Calculated properties

At the ωB97X-D3(BJ) level, gaseous SnMe3(CH2SiMe3) (name: trimethyl(trimethylsilylmethyl)tin) shows a Hirshfeld charge on the Sn atom of 0.51 e, a Hirshfeld charge on each methyl ligand of -0.12 e and a Hirshfeld charge on the trimethylsilylmethyl ligand of -0.12 e. At the ωB97X-D3(BJ) level, gaseous SnMe(NH2)3 (name: triamido(methyl)tin) shows a Hirshfeld charge on the Sn atom of 0.64 e, a Hirshfeld charge on the methyl ligand of -0.09 e and a Hirshfeld charge on each amido ligand of -0.18 e.